Simulation summary

1. Si on C's site near the interface of SiO2 on the polar faces of 4H-SiC (model 3), 0.5 Å into the 4H-SiC from interface 2, the C face, (000-1), of 4H-SiC against SiO2, at a site bonded to 4 Si: HISS (remark: one site in one model; includes a wider rearrangement of the stack; not converged with the cell's size; the same calculation in HSE06 missed its lab check) E(+2/+1) − E_V in terms of the 4H-SiC valence band edge 0.15 eV, E(+1/0) − E_V in terms of the 4H-SiC valence band edge 0.80 eV
2. interstitial H atom close to the interface between Al2O3 and 4H-SiC(0001), d = 5.1 Å into 4H-SiC, interface 2, 4H-SiC (000-1) (C face)/Al2O3, q = +1: bonded to 1 C + 1 Si, q = -1: bonded to 3 Si: r2SCAN (remark: one site in one model; the same calculation in HSE06 missed its lab check) E(+1/-1) − E_V in terms of the 4H-SiC valence band edge 1.35 eV